DFT results

1. Ga4Al3As7 (No. 8): MACE-MPA-0 (machine-learned potential) volume 23.5 Å³ per atom